Crystal  Space group  Case  Method  Result
SrCdSbF  P4/nmm  -  RPBE  electron effective mass m* 0.20 m0
Ta2Si3C5  I-4m2  -  DFT-PBEsol  density of states within about 0.4 eV of the Fermi energy 0.397 states/eV per atom
CsAs4F13  I-4  S substituting for F (site 2 of 4), 1 in 26  DFT-PBEsol  total spin magnetic moment of the cell 1 μB; maximum site-projected spin moment 0.291 μB
MgCdSn2O6  R3  Al substituting for Sn (site 1 of 2), 1 in 8  vdW-DF2  total spin magnetic moment of the cell 1 μB; maximum site-projected spin moment 0.108 μB